Calculated properties

- MoO2I adsorbed on Mo(110): detailed balance with unit sticking on RPBE//rev-vdW-DF2 (remark: the same calculation in rev-vdW-DF2 missed its lab check on binding energies; a bond is so stretched that an adsorbate may be little more than its pieces; some starts fell apart, so it may be short-lived) desorption rate constant at 200 °C, log10(k/s⁻¹) -26.7, desorption rate constant at 300 °C, log10(k/s⁻¹) -18.8, desorption rate constant at 400 °C, log10(k/s⁻¹) -13.2